Calculated properties

Na5CuO2S (P4/mmm) by r2SCAN meta-GGA → wavenumber ν̃ of the most intense IR line 664 cm^-1, integrated IR intensity (strongest peak) 730 km/mol, sum of IR intensities 2090 km/mol, highest polar longitudinal optical phonon frequency 719 cm^-1